compound	symmetry	case	functional	result
orthorhombic Nb3Ru5Cu4	Pmmm, #47	-	DFT (r2SCAN)	mean density of states in a window of roughly ±0.4 eV centred on E_F 0.638 states/eV per atom; G_Hill 97.89 GPa; modulus of elasticity (Hill average) 257.9 GPa; polycrystalline Poisson's ratio ν (Hill average) 0.317; v_L (polycrystal) 5.941 km s⁻¹; polycrystalline shear wave velocity 3.073 km s⁻¹
Sn2Ta2SSe7	P3m1	+1.6% biaxial strain in the (0001) plane, other dimensions held	DFT-LDA	mean density of states in a window of roughly ±0.4 eV centred on E_F 0.372 states/eV per atom
monoclinic ordered Sr0.5Ca0.5Sn0.75Ge0.25N	Pm, #6	-	DFT (PBEsol)	mean density of states in a window of roughly ±0.4 eV centred on E_F 0.203 states/eV per atom
trigonal SrFeCr2O8	P-3m1, #164	under uniaxial strain of -2% in the [11-20] direction	hybrid DFT (HSE06)	mean density of states in a window of roughly ±0.4 eV centred on E_F 0.160 states/eV per atom; spin polarization near E_F -100 %; max. atomic spin moment m_s 4.050 μB